Calculated properties

cassiterite (SnO2) | r2SCAN | clamped-ion permittivity ε∞ computed with the r2SCAN functional 4.12 [observed: electronic permittivity = 4 (rutile)]
La5SbTe4 [R-3m] | r²SCAN+rVV10 | total magnetic moment per atom 0.0 μ_B/atom
KAlSb4 [Pnma] | r²SCAN+rVV10 | aa component of the lattice thermal conductivity tensor at 300 K (BTE with r2SCAN force constants) 0.81 W/m·K | b-axis κl at T = 300 K obtained by solving the BTE with the r²SCAN functional 3.30 W/m·K | c-axis phonon thermal conductivity κph at T = 300 K (Boltzmann transport equation, r²SCAN meta-GGA) 0.79 W/m·K | κ-weighted median phonon MFP (r2SCAN, BTE, 300 K) 16.9 nm | isotopically pure average lattice thermal conductivity at 300 K (r2SCAN, BTE) 1.66 W/m·K | 4ph scattering rate Γ_4ph normalised by the total rate for heat-carrying modes at 300 K (BTE with r2SCAN force constants) 12.1 %
Sr3Ta2O7 [I4/mmm] | r2SCAN | shear modulus 77 GPa | Young's modulus 200 GPa